{"formula": "tetragonal InGa2AsSb2", "sg": "I-4m2, tetragonal", "case": "Sn incorporated on the In sublattice, substitution level 1/5", "xc": "r²SCAN", "remark": "doubtful", "substitution energy [eV]": 0.59}